Calculated properties

Calculations on calcium manganese oxide (Ca₄Mn₂O₇) [Cmce, No. 64] with r2SCAN+U yield a maximum spin moment within an atomic sphere of 3.06 Bohr magnetons and an energy difference E_non-AM − E_AM between the most stable non-altermagnetic and altermagnetic orders of -42 meV per magnetic atom.
With r2SCAN+U, we obtain for bismuth manganese iridium oxide (Bi₂MnIrO₈) [Cmmm, No. 65] a maximum spin moment within an atomic sphere of 3.52 Bohr magnetons.
With r2SCAN, we obtain for Cr₃Ir₅ intermetallic [I4/mmm, No. 139] a maximum spin moment within an atomic sphere of 2.64 Bohr magnetons.
Calculations on Zr₂V₃Fe intermetallic [P6₃/mmc, No. 194] with r2SCAN yield a maximum spin moment within an atomic sphere of 2.05 Bohr magnetons and an energy difference E_non-AM − E_AM between the most stable non-altermagnetic and altermagnetic orders of -25 meV per magnetic atom.
With r2SCAN, we obtain for PdGeF₆ [P3̄1c, No. 163] a maximum spin moment within an atomic sphere of 1.48 Bohr magnetons.
With r2SCAN, we obtain for Ti3FeN [Cmcm] a maximum spin moment within an atomic sphere of 1.11 Bohr magnetons.
Calculations on magnesium scandium vanadium sulfide (Mg₂Sc₃VS₈) [R3̄m, No. 166] with r2SCAN yield a maximum spin moment within an atomic sphere of 1.75 Bohr magnetons.
Calculations on CrTa₂O₅N [Cm, No. 8] with r2SCAN+U yield a maximum spin moment within an atomic sphere of 2.45 Bohr magnetons.